First-principles data

Calculations on BaSrCa₂Ag₄ (No. 166) with r²SCAN yield a permittivity at 633 nm (ε1) of 0.79 and a permittivity at 633 nm (ε2) of 8.3.
With r²SCAN, we obtain for YNi₄Cu (No. 65) a calculated band gap of 0.00 eV.
With r²SCAN, we obtain for Ta₄Ir (No. 87) a formation energy of -0.34 eV/atom.
With r²SCAN+rVV10, we obtain for LaCoB (No. 129) a permittivity at 633 nm (ε1) of 4.1 and a permittivity at 633 nm (ε2) of 15.